r²SCAN predicts that Ta2O5 in Cmmm (+3.6% shear strain between [100] and [010]) has a lowest optical phonon at the zone centre (negative if imaginary) of -29.99 cm⁻¹.
MACE-MPA-0+D3(BJ) (machine-learned potential) predicts that H4SnNCl3 in R3 (at 4.5 GPa) has a lowest optical phonon at the zone centre (negative if imaginary) of 35.47 cm⁻¹.
MACE-MPA-0 (machine-learned potential) predicts that Nb4N5 in I4/m (+1.5% uniaxial strain along [100], other dimensions held) has a lowest optical phonon at the zone centre (negative if imaginary) of 87.87 cm⁻¹.
HSE predicts that NaCu3SSe in P3m1 has a lowest optical phonon at the zone centre (negative if imaginary) of 47.04 cm⁻¹.
r²SCAN gives AuAgCl6 in R-3 (-1.5% biaxial strain in the (0001) plane, other dimensions held) a lowest optical phonon at the zone centre (negative if imaginary) of 72.54 cm⁻¹.
GGA-PBEsol predicts that BaAg2 in P6/mmm has a lowest optical phonon at the zone centre (negative if imaginary) of 68.30 cm⁻¹.
GGA-PBEsol predicts that Li2AgBiBr6 in R3 has a lowest optical phonon at the zone centre (negative if imaginary) of 39.93 cm⁻¹, a mean electronic relative permittivity of 5.114, a long-wavelength refractive index (mean over directions) of 2.261 and a birefringence (extraordinary less ordinary index) of 0.005.
r²SCAN predicts that MnOsAl in P4/nmm (-1% uniaxial strain along [100]) has a lowest optical phonon at the zone centre (negative if imaginary) of 128.6 cm⁻¹.
r²SCAN predicts that PdPt5Ag2 in Immm (+1.6% uniaxial strain along [001]) has a lowest optical phonon at the zone centre (negative if imaginary) of 70.01 cm⁻¹.
GGA-PBEsol gives BaSrF2 in R-3m (+3% biaxial strain in the (0001) plane, other dimensions held) a lowest optical phonon at the zone centre (negative if imaginary) of 69.09 cm⁻¹.
r2SCAN+D3(BJ) predicts that ε-Hf3N2 has a lowest optical phonon at the zone centre (negative if imaginary) of 96.13 cm⁻¹.
GGA-PBEsol predicts that Au5Al3 in P4/mmm has a lowest optical phonon at the zone centre (negative if imaginary) of 30.00 cm⁻¹.
r²SCAN gives Ti2AlC in R-3m (-1.5% biaxial strain in the (11-20) plane, other dimensions held) a lowest optical phonon at the zone centre (negative if imaginary) of 192.7 cm⁻¹.
GGA-PBEsol gives NbBiO5 in P4/n a lowest optical phonon at the zone centre (negative if imaginary) of 29.11 cm⁻¹.
GGA-PBEsol gives KCdSbCl6 in P312 (-3% biaxial strain in the (0001) plane) a lowest optical phonon at the zone centre (negative if imaginary) of 36.07 cm⁻¹, a mean electronic relative permittivity of 3.267, a long-wavelength refractive index (mean over directions) of 1.808 and a birefringence (extraordinary less ordinary index) of -0.193.
PET-OMat-S (machine-learned potential) predicts that InAl2P2Bi in I-4m2 has a lowest optical phonon at the zone centre (negative if imaginary) of 57.62 cm⁻¹.